| Compound | Case | Method | Remark | Result |
|---|---|---|---|---|
| elementary step Si3H8* ⟶ SiH3SiH2* + SiH3* on CoSi2(111) (Si termination) precovered with 6.3 CH2CHCH2/nm² | surface cell area 1.12 nm² | optB88-vdW//rev-vdW-DF2 | the same calculation in rev-vdW-DF2 missed its lab check on clean surfaces' barriers; the surface itself rearranges; the layer rearranges into a higher form than its reference, and a lower one may exist; the search may have missed a lower arrangement of the layer; no saddle, and the path may rise further | maximum of the proposed path's energy profile (separately adsorbed products set to zero) 1.60 eV |
| the reaction Si2H6* → 2 SiH3* on Si-terminated NiSi2(111) precovered with 9.5 Cl per nm² | 1.15 nm² cell | RPBE//rev-vdW-DF2 | the surface itself rearranges; the layer rearranges into a higher form than its reference, and a lower one may exist; no saddle, and the path may rise further | maximum of the proposed path's energy profile (separately adsorbed products set to zero) 1.51 eV; highest energy on the proposed pathway, relative to the vapor-phase reactant 4.31 eV |
| BH3* → BH2* + H* on acac-precovered Ir(111) (3.1 acac/nm²) | 1.61 nm² cell, acac: acetylacetonate | r2SCAN+rVV10//rev-vdW-DF2 | the same calculation in rev-vdW-DF2 missed its lab check on clean surfaces' barriers; the layer rearranges into a lower form than its reference; an adsorbed state may be short-lived; the layer has a lower arrangement that the search missed; the search may have missed a lower arrangement of the layer; no saddle was found on the path; further bonds break past the saddle; the top lies below the separated reactants or products | maximum of the proposed path's energy profile (separately adsorbed products set to zero) -0.16 eV |
| the reaction SiH3CH3* → SiH2CH3* + H* on Si-terminated TaSi2(10-12) precovered with 7.9 CH3O per nm² | 1.53 nm² cell | RPBE//rev-vdW-DF2 | the surface itself rearranges; the layer rearranges into a higher form than its reference, and a lower one may exist; an adsorbed state may be short-lived; the layer rearranges into a lower form than its reference; the layer has a lower arrangement that the search missed; counts from the reactant's rearranged layer; the top may be too high, as its layer is in a higher form than the reactant's; the search may have missed a lower arrangement of the layer; may include a further rebuilding of the surface; the barrier may be far too high, as the top wasn't joined to the reactant; no saddle, as the path falls straight to the products | maximum of the proposed path's energy profile (separately adsorbed products set to zero) 0.61 eV |